Computed values

Task: estimate the r2SCAN result for CoGa2 [P4/mmm].
Answer: G 72 GPa and Young's modulus (Y) 184 GPa

Q: What does r2SCAN give for TiGaN2 [P4/mmm, no. 123]?
A: The G is 143 GPa and the Young's modulus (Y) is 359 GPa.